| Compound | Method | ΔZPE of reaction [kJ/mol] |
|---|---|---|
| oxidative addition Ru(CO)3(g) + CH3CH2I(g) → Ru(C2H5)I(CO)3(g) | ωB97X-D3(BJ) | 4.5 |